Computed values

* K2MgSnTe4 (I-42m): r2SCAN+rVV10 specific heat cv at 298 K 0.264 kJ/(kg K)
* SnTeSe4 (P2/m), T/K = 600: r2SCAN+rVV10 median speed of heat-carrying phonons along the highest-κ direction 1.7 km/s, median τ of heat-carrying phonons along the κ_max direction 6.0 ps
* CaLa2B10O19 (C2), at 600 K: r²SCAN lattice contribution to the thermal conductivity along a within one grain of size 100 nm 2.8 W m⁻¹ K⁻¹, intragranular κ_lat along the b axis (grain size 100 nm) 2.5 W m⁻¹ K⁻¹, single-grain lattice thermal conductivity κl (c axis, 100 nm grain) 1.8 W m⁻¹ K⁻¹
* half-Heusler TiCoSb: r²SCAN ion-clamped dielectric constant 18.4, ionic contribution to the dielectric constant 11.0, index of refraction 4.29, n_max − n_min 0.000, reflectivity below the band gap 0.387, αel 10.2 Å³ per formula unit
* LiReO2F4 (P-421m): r2SCAN+rVV10 axial strain εa (%) at a volume strain of 1% 0.29, axial strain εc (%) at a volume strain of 1% 0.41
* Rb2MnS2 (Ibam): r2SCAN+rVV10 phonon cut-off frequency ν_max 318 cm-1, highest LO phonon frequency at Γ 318 cm-1, mean vibrational frequency 144 cm-1, equivalent Debye temperature for the first phonon frequency moment 277 K, largest gap in the phonon spectrum 73 cm-1, zero-point energy (ZPE) 26.9 meV per atom
* melilite-type Sr2MgGe2O7: r²SCAN Sr root mean square displacement (1D RMSD) at 298 K 0.098 Å, Mg root mean square displacement (1D RMSD) at 298 K 0.085 Å, Ge root mean square displacement (1D RMSD) at 298 K 0.076 Å, O root mean square displacement (1D RMSD) at 298 K 0.108 Å
* KYP4O12 (P21): r²SCAN (remark: signs depend on the cell's orientation) lattice-mediated part of the Pockels coefficient r43 -0.59 pm/V, lattice-mediated part of the Pockels coefficient r32 -0.46 pm/V, lattice-mediated part of the Pockels coefficient r22 -0.55 pm/V, lattice-mediated part of the Pockels coefficient r41 0.11 pm/V, lattice-mediated part of the Pockels coefficient r12 -0.10 pm/V, lattice-mediated part of the Pockels coefficient r52 0.06 pm/V
* NbS2F2 (P-1): r2SCAN and r2SCAN+rVV10 low-frequency dielectric constant 6.4
* Y3Pd20P6 (Fm-3m): r²SCAN Tc assuming an effective Coulomb repulsion μ* of 0.10 1.6 K, Tc assuming an effective Coulomb repulsion μ* of 0.16 0.54 K
* Gd2TiO5 (P21/c), T/K = 600: r²SCAN phonon frequency at 50% of cumulative κ_lat (grain size 100 nm) 53 cm-1, phonon frequency at 90% of cumulative κ_lat (grain size 100 nm) 321 cm-1
* BeGeN2 (I-42d), at 600 K: r²SCAN phonon frequency at which cumulative κ_lat reaches 50% of the total 122 cm-1, phonon frequency at which cumulative κ_lat reaches 90% of the total 269 cm-1
* D022 TaAl3 (I4/mmm), holes: r2SCAN + SOC (remark: The undoped crystal's own electrons and holes change the coefficient by 10 μV/K or more up to 10²¹ per cm³ at 300 K, up to 10²¹ at 600 K and up to 10²¹ at 900 K, and the second set's often at heavier doping and lower temperature too. Those values, of which some even have their sign reversed, hang on the overlap, and on giving electrons and holes the same relaxation time. HSE06 gives these bands no gap) Seebeck coefficient S at T = 600 K and doping concentration 1e+18 cm⁻³ -7 μV/K, Seebeck coefficient S at T = 600 K and doping concentration 1e+19 cm⁻³ -6 μV/K, Seebeck coefficient S at T = 600 K and doping concentration 1e+20 cm⁻³ -1 μV/K, Seebeck coefficient S at T = 600 K and doping concentration 1e+21 cm⁻³ 43 μV/K
* As (Cmce): r2SCAN+rVV10 F_vib(50 K) 29 meV per atom, F_vib(100 K) 25 meV per atom, F_vib(200 K) 3 meV per atom, F_vib(298 K) -29 meV per atom, F_vib(600 K) -170 meV per atom, F_vib(1000 K) -416 meV per atom
* Cu2CdSiS4 (I-42m), electron carriers: HSE06 + SOC maximum power factor divided by relaxation time at 900 K with a Seebeck coefficient magnitude of at least 100 μV/K 9.6 ×10¹⁰ W/(m K² s)
* Sr2CoRuO6 (C2/m): HSE06 ion-clamped dielectric constant 6.79, index of refraction 2.61, n_max − n_min 0.371, reflectivity below the band gap 0.198, αel 18.8 Å³ per formula unit
* BaCaAs2O7 (P-1), holes: r2SCAN + SOC (remark: The holes are so heavy that they may hop rather than move in bands, which the calculation assumes) Seebeck coefficient S at T = 900 K and doping concentration 1e+18 cm⁻³ 835 μV/K, Seebeck coefficient S at T = 900 K and doping concentration 1e+19 cm⁻³ 637 μV/K, Seebeck coefficient S at T = 900 K and doping concentration 1e+20 cm⁻³ 438 μV/K, Seebeck coefficient S at T = 900 K and doping concentration 1e+21 cm⁻³ 240 μV/K
* Cu2InAlTe4 (I-4): r2SCAN+rVV10 and r2SCAN elastic stiffness constant C16 0.2 GPa
* CdGaSbS (R3m), T/K = 300: r2SCAN+rVV10 phonon thermal conductivity (κph) 12 W m⁻¹ K⁻¹, lattice thermal conductivity without isotope scattering 12 W m⁻¹ K⁻¹, lattice thermal conductivity at a grain size of 100 nm 5.3 W m⁻¹ K⁻¹, thermal diffusivity α (lattice only) 8.4 mm²/s, volumetric heat capacity at constant volume 1.45 MJ/(m³ K), heat-capacity-weighted anharmonic linewidth (% of frequency) 0.97
* SrPtAs (P63/mmc): PBEsol + SOC temperature coefficient of resistance (TCR) at 300 K 0.34 % per K, specific electrical resistance at 77 K 9.8 μΩ cm, 8 nm wire resistivity at 300 K along the best of three axes 39 μΩ cm, electronic mean free path λ at T = 300 K weighted by contribution to the current 3.2 nm, Drude momentum relaxation time at 300 K 4.9 fs, electron thermal conductivity ke at 300 K (WF law) 16 W m⁻¹ K⁻¹
* Rb2UO2Cl4·2H2O (P-1): r²SCAN highest LO frequency of the IR-active modes 3755 cm-1
* SrZnHf2N4 (Cmcm): r²SCAN ion-clamped dielectric constant 7.80, ionic contribution to the dielectric constant 64.7, index of refraction 2.79, n_max − n_min 0.200, reflectivity below the band gap 0.223, αel 17.2 Å³ per formula unit
* Bi2Si3O9 (P63/m), holes: r2SCAN + SOC Seebeck coefficient S at T = 600 K and doping concentration 1e+18 cm⁻³ 681 μV/K, Seebeck coefficient S at T = 600 K and doping concentration 1e+19 cm⁻³ 483 μV/K, Seebeck coefficient S at T = 600 K and doping concentration 1e+20 cm⁻³ 289 μV/K, Seebeck coefficient S at T = 600 K and doping concentration 1e+21 cm⁻³ 115 μV/K
* K2Ag4S3 (C2/m): HSE06 + SOC undoped electrical conductivity over relaxation time at 600 K 0.00080 ×10¹⁸ per Ω m s, undoped electrical conductivity over relaxation time at 900 K 0.023 ×10¹⁸ per Ω m s
* Mg2Te2O7 (Cm): r²SCAN volume per atom 13.2 Å3/atom
* In2CrF6 (P-1): r2SCAN+U shortest Cr–F distance 1.95 Å, shortest In–F distance 2.09 Å
* K2NiAs2 (Cmcm): r2SCAN + SOC (remark: The undoped crystal's own electrons and holes change the coefficient by 10 μV/K or more up to 10¹⁸ per cm³ at 300 K, up to 10²⁰ at 600 K and up to 10²⁰ at 900 K, and the second set's often at heavier doping and lower temperature too. Those values, of which some even have their sign reversed, hang on the gap, and on giving electrons and holes the same relaxation time. r2SCAN usually makes a gap too narrow. HSE06 gives these bands a gap of 1.41 eV) Seebeck coefficient at zero doping and T = 300 K -399 μV/K, Seebeck coefficient at zero doping and T = 600 K -212 μV/K, Seebeck coefficient at zero doping and T = 900 K -153 μV/K
* C12H12CdCl2N2O2 (P-1), holes: HSE06 + SOC Seebeck coefficient S at T = 900 K and doping concentration 1e+18 cm⁻³ 755 μV/K, Seebeck coefficient S at T = 900 K and doping concentration 1e+19 cm⁻³ 557 μV/K, Seebeck coefficient S at T = 900 K and doping concentration 1e+20 cm⁻³ 358 μV/K, Seebeck coefficient S at T = 900 K and doping concentration 1e+21 cm⁻³ 159 μV/K
* CeHf7O16 (P-1), T/K = 300: r²SCAN phonon frequency at 50% of cumulative κ_lat (grain size 100 nm) 72 cm-1, phonon frequency at 90% of cumulative κ_lat (grain size 100 nm) 217 cm-1
* Pd2AuF8 (C2/m): HSE06 ion-clamped dielectric constant 4.52, index of refraction 2.13, n_max − n_min 0.242, reflectivity below the band gap 0.130, αel 20.3 Å³ per formula unit
* SrMgBiF (P4/nmm): r2SCAN+rVV10 Sr root mean square displacement (1D RMSD) at 298 K 0.109 Å, Mg root mean square displacement (1D RMSD) at 298 K 0.112 Å, Bi root mean square displacement (1D RMSD) at 298 K 0.101 Å, F root mean square displacement (1D RMSD) at 298 K 0.115 Å
* AgS2 (C2/m), T/K = 300: r2SCAN+rVV10 phononic part of the thermal conductivity for heat flow along the crystallographic a axis 1.8 W m⁻¹ K⁻¹, LTC along the b-axis 7.0 W m⁻¹ K⁻¹, c-axis phonon thermal conductivity kph 1.2 W m⁻¹ K⁻¹